First-principles data

monoclinic Be2 Ge1 N4 Si1 (space group Pc, no. 7) was studied in DD-r2SCANH with spin-orbit coupling, where its offset of the lowest direct gap above the band gap computed with DD-r²SCANH equals 0.04 eV.
BaGa2SiS6 (space group P1) was studied in DD-r2SCANH with spin-orbit coupling, where its offset of the lowest direct gap above the band gap computed with DD-r²SCANH equals 0.14 eV.
Within DD-r2SCANH with spin-orbit coupling, Ca3TeO6 (space group P21/c) is found to have an offset of the lowest direct gap above the band gap computed with DD-r²SCANH of 0.30 eV.
Within DD-r2SCANH with spin-orbit coupling, RbLiZnO2 (space group I-4m2) is found to have an offset of the lowest direct gap above the band gap computed with DD-r²SCANH of 0.09 eV.